Q: What does r2SCAN meta-GGA give for GaSn₂O (#160)?
A: The density of states within about 0.2 eV of the Fermi level is 0.356 states/eV per atom and the mean Fermi velocity is 8.802 10⁵ m/s.

Task: estimate the HSE06 hybrid DFT result for AgZnPO4 (I-4).
Answer: mean electron mass 0.45 electron masses

Q: What does DFT (PBEsol) give for Mo₅W₂Ta (#139)?
A: The density of states within about 0.2 eV of the Fermi level is 0.490 states/eV per atom.

Task: estimate the DFT (PBEsol) result for K₂GeH₆ (#164).
Answer: volume 12.3 Å³ per atom

Q: What does DFT-LDA give for Fe₂As (#129)?
A: The density of states within about 0.4 eV of the Fermi level is 1.166 states/eV per atom, the spin polarisation near the Fermi level is -31.07 % and the largest spin moment on one atom is 2.462 μB.
Experimentally, it has an ordered moment of 1.28 μB (Cu2Sb type, for Fe, M(I) site).

Task: estimate the r2SCAN meta-GGA result for Mg₂PSb₃ (#36) (remark: doubtful).
Answer: mean electronic relative permittivity 13.81 and long-wavelength refractive index (mean over directions) 3.716

Task: estimate the r2SCAN meta-GGA result for Ga₅P₄Sb (#160).
Answer: energy of formation -0.41 eV per atom

Task: estimate the HISS result for GeC (#40).
Answer: theoretical band gap 0.00 eV

Q: What does r2SCAN meta-GGA give for ZnLaScCd (I-4m2) (on the lattice of MgLaScCd)?
A: The mean distance to the nearest neighbour is 3.263 Å and the mean distance from the Zn site to its 8 nearest neighbours is 3.263 Å.

Q: What does PET-OMat-S (machine-learned potential) give for BiMgAu (#166) (remark: without LO-TO splitting)?
A: The top optical phonon is 220 cm⁻¹.

Q: What does DFT (PBEsol) give for GaBAsSb (#25)?
A: The volume is 20.2 Å³ per atom.

Task: estimate the r2SCAN+rVV10 result for Cu₂CdBaO₄ (#65) (remark: doubtful: the cell and its end members may not have kept one structure).
Answer: energy of mixing from BaCu3O4 and BaCd3O4 in the Cmmm structure 94.54 meV/atom

Q: What does DFT (PBEsol) give for TlCd₂PN₄ (#31)?
A: The bulk modulus is 138 GPa.

Q: What does r2SCAN meta-GGA give for Cu₄Au (#87)?
A: The lattice constant a is 5.881 Å, the lattice constant c is 3.683 Å, the density is 11.76 g/cm³ and the mean distance to the nearest neighbour is 2.551 Å.

Task: estimate the HSE06 hybrid DFT result for Cu₃CdO₄ (#160) (remark: doubtful: it includes the strain energy of another functional's geometry).
Answer: energy of formation -0.26 eV per atom

Task: estimate the PET-OMat-S (machine-learned potential) result for Mg3Cu2Zn (Cmmm).
Answer: lowest optical phonon at the zone centre (negative if imaginary) 20.96 cm⁻¹